Computed values

Calculations on InAl2GaAs3Sb (space group P1) (P1 order with 54% unlike pairs) with PBEsol (remark: doubtful: it relaxed to a cell whose proportions differ from the given one's by over 8%) yield an energy difference ΔE with respect to the Cm arrangement having 54% dissimilar-atom pairs of -4.915 meV atom⁻¹. Calculations on GaAlB2N4 (space group P1) (P1 configuration, 58% heteroatomic pairs) with PBE (remark: doubtful: it includes the strain energy of another functional's geometry) yield an energy difference ΔE with respect to the Cm arrangement having 54% dissimilar-atom pairs of -86.79 meV atom⁻¹.